Computed values

1. A-type La₂O₃, Ti_La defect, charge +2, spin 1/2, about Cs symmetry, nucleus: La with 7 O at 2.34 to 2.80 Å, 2.8 Å from the atom with the most spin, mean of 2 alike: r2SCAN on HSE06 geometries ∫(ρ↑ − ρ↓) dV over the atom's Voronoi cell -0.005 electrons
2. monoclinic HfO2 (P21/c), S on O's site next to W on Hf's site, charge 0, spin 1, on the O site with 3 Hf at a mean 2.08 Å, about C1 symmetry, nucleus: Hf with 6 O at 2.03 to 2.34 Å and 1 S at 2.39 Å, 4.4 Å from the atom with the most spin: DD-PBE0 on HSE06 geometries ∫(ρ↑ − ρ↓) dV over the atom's Voronoi cell 0.018 electrons
3. GaN, P_N-Mn_Ga complex, charge 0, spin 2, about C3v symmetry, nucleus: P with 1 Mn at 2.24 Å and 3 Ga at 2.24 Å, part of the defect, 2.24 Å from the atom with the most spin: r2SCAN on HSE06 geometries ∫(ρ↑ − ρ↓) dV over the atom's Voronoi cell -0.138 electrons
4. baddeleyite (ZrO₂), V_O-Mg_Zr complex, charge -1, spin 1/2, on the O site with 3 Zr at a mean 2.09 Å, about C1 symmetry, nucleus: O with 4 Zr at 2.12 to 2.27 Å, 4.95 Å from the atom with the most spin: r2SCAN on HSE06 geometries ∫(ρ↑ − ρ↓) dV over the atom's Voronoi cell 0.009 electrons